atomic N adsorbed on bare Re(0001), coverage 0.95 per nm²
functional: vdW-DF2
minimum N-Re distance between adsorbate N and surface Re: 1.99 Å